DFT results

WVN2 (P3m1) by MACE-MPA-0 (machine-learned potential) → arithmetic mean of the Voigt and Reuss shear moduli 20.06 GPa, polycrystalline Young's modulus (Hill) 58.38 GPa, elastic modulus C11 276.1 GPa, elastic modulus C12 210.4 GPa, elastic modulus C13 197.6 GPa, elastic modulus C33 228.2 GPa
KMgSb (P4/nmm) by DFT (PBEsol) → arithmetic mean of the Voigt and Reuss shear moduli 15.48 GPa, polycrystalline Young's modulus (Hill) 38.47 GPa, elastic modulus C11 57.26 GPa, elastic modulus C12 7.58 GPa, elastic modulus C13 14.52 GPa
Mg2ZrSiO6 (R3) by SevenNet-0 (machine-learned potential) → arithmetic mean of the Voigt and Reuss shear moduli 79.44 GPa, polycrystalline Young's modulus (Hill) 201.1 GPa, elastic modulus C11 308.9 GPa, elastic modulus C12 133.2 GPa, elastic modulus C13 66.93 GPa, elastic modulus C33 193.1 GPa
ordered YSc0.5In0.5N2 (R3m) by PET-OMAD-S (machine-learned potential) → arithmetic mean of the Voigt and Reuss shear moduli 99.99 GPa, polycrystalline Young's modulus (Hill) 251.7 GPa, elastic modulus C11 326.9 GPa, elastic modulus C12 105.7 GPa, elastic modulus C13 94.63 GPa, elastic modulus C33 319.2 GPa